Computed values

Q: What does MEAM (force field) give for the (11-20) surface of Pt3Ni5 (space group R3m) (4.0 Å film)?
A: The surface energy is 1.9 J m-2.